At the GGA-PBE level, calcium carbonate (Pnma) (uniaxial strain ε = -1% along [001]) shows a longest distance from Ca to its first shell of neighbours of 2.396 Å and a mean transverse strain of 0.364 %.
At the r²SCAN level, SrCaAsI (Pmm2) (biaxially strained by +1% in the (001) plane) shows a longest distance from Ca to its first shell of neighbours of 2.800 Å.
At the GGA-PBEsol level, Ca2MgH4P2O10 (P-1) (biaxially strained by +1% in the (001) plane) shows a longest distance from Ca to its first shell of neighbours of 2.742 Å and a strain normal to the (001) plane of -0.608 %.
At the GGA-PBEsol level, CaTiCd4Sb4 (calcium titanium cadmium antimonide) (P2/m) (uniaxial strain ε = +2.4% along [010]) shows a longest distance from Ca to its first shell of neighbours of 3.724 Å and a mean transverse strain of -0.967 %.